Computed values

r2SCAN+rVV10//rev-vdW-DF2 predicts that the reaction Ru(C6H6)(tmm)* → Ru(cyclo[CCHCHCHCHCH])(tmm)* + H* on Ru(0001) precovered with 3.1 tmm per nm² (1.59 nm² cell, tmm: trimethylenemethane) (remark: the same calculation in rev-vdW-DF2 missed its lab check on clean surfaces' barriers; the barrier may be too high, as the path starts above the reactants' lowest state) has a forward activation barrier from the adsorbed reactant of 1.61 eV and a transition-state energy relative to the gas-phase reactant of 0.97 eV.
RPBE//rev-vdW-DF2 predicts that the splitting of surface-bound Si$_{2}$H$_{6}$ into adsorbed SiH$_{3}$SiH$_{2}$ and one hydrogen adatom on the silicon-terminated (110) face of Mo$_{3}$Si precovered with 17.7 fluorine atoms per square nanometer (in-plane cell area 1.35 nm²) (remark: the surface itself rearranges; it may split as it lands; the layer rearranges into a higher form than its reference, and a lower one may exist; the reactant is unbound in this method, so this means little) has a forward activation barrier from the adsorbed reactant of 3.36 eV.